Ru5Nb2Ta2 (space group Immm) by HSE12 -> volume 15.3 Å3/atom